We ran r2SCAN+rVV10 on VCl3 (R-3) (remark: not the ground state) and found that its magnetic moment per atom is 0.0 μB per atom.

When CaCl2 (Fm-3m) is calculated with PW91, the lowest optical-branch frequency at the BZ center (negative for an imaginary mode) is 143.2 cm⁻¹ and the average high-frequency dielectric constant is 3.093.